Computed values

Calculations on random substitution of carbon by hydrogen in TaC (Fm-3m) (6% of C sites, equivalent to 2.9 per 100 total lattice sites) with DFT-PBEsol yield a shortest distance from H to the nearest H of 3.06 Å, a shortest distance from H to the nearest C of 3.00 Å, a shortest distance from H to the nearest Ta of 2.06 Å, a shortest distance from C to the nearest C of 3.10 Å, a shortest distance from C to the nearest Ta of 2.13 Å and a shortest distance from Ta to the nearest Ta of 3.06 Å.